First-principles data

formula  system  method  remark  mean adsorption energy per O atom (O taken from gaseous H2O minus H2, negative if exothermic) [eV]
layer of atomic O on the Cu(111) surface  5.9 O atoms/nm²  r²SCAN+rVV10 on rescaled rev-vdW-DF2 geometries  the same calculation in rev-vdW-DF2 missed its lab check on pure metals  0.66
layer of atomic O on the Al/Ni-terminated NiAl(110) surface  10.0 O atoms/nm²  rev-vdW-DF2  this method missed its lab check on pure metals  -1.10
layer of atomic O on the Al/Rh-terminated RhAl(110) surface  10.6 O atoms/nm²  RPBE on rescaled rev-vdW-DF2 geometries  the same calculation in rev-vdW-DF2 missed its lab check on pure metals; the layer reconstructs the surface, and other reconstructions may be lower  -0.15
layer of atomic O on the Al-terminated Al3Ti(110) surface  5.7 O atoms/nm²  RPBE on rescaled rev-vdW-DF2 geometries  the same calculation in rev-vdW-DF2 missed its lab check on pure metals; metastable, as a structure with another adatom moved lies lower  -1.42